Computed values

* apatite-type Sr10P6O24S, (01-11) slab, O-terminated, with Sr and O beneath, from the bulk band edges: r²SCAN ionization potential (IP) 4.61 eV
* antifluorite beryllium carbide, (3 3 1) slab, Be-terminated, with C beneath, from the bulk band edges: HSE06 ionization potential (IP) 4.60 eV